Computed values

formula, space group, theory, result
TlBiTi₂O₆, R3m, hybrid DFT (HSE06), calculated least direct gap 2.22 eV; calculated band gap with spin-orbit coupling 2.03 eV
LuOBr, P4/nmm, hybrid DFT (HSE06), calculated least direct gap 5.65 eV
La(CN₂)Cl, P2₁/m, hybrid DFT (HSE06), calculated least direct gap 5.06 eV
SrAcO₂I, Cmcm, hybrid DFT (HSE06), calculated least direct gap 4.36 eV; density 6.04 g/cm³; energy above competing phases -20 meV/atom
KLa₂Ta₃O₁₁, P321, DFT (r2SCAN), calculated least direct gap 4.42 eV
InSnSeCl, Pmn2₁, optB86b-vdW, calculated least direct gap 0.79 eV
TlAg2GaTe4, I-4, hybrid DFT (HSE06), calculated least direct gap 0.61 eV
NaTaCl₆, P4₂/mcm, DFT (r2SCAN), calculated least direct gap 2.93 eV
BiAlWO₆, P312, hybrid DFT (HSE06), calculated least direct gap 3.24 eV; density 7.78 g/cm³; energy above competing phases 35 meV/atom
La₃O₄Br, R-3m, hybrid DFT (HSE06), calculated least direct gap 5.04 eV
CsNbS₂, P6₃/mmc, hybrid DFT (HSE06), calculated least direct gap 1.34 eV
PbAl(OH)2F3, P-1, hybrid DFT (HSE06), calculated least direct gap 6.13 eV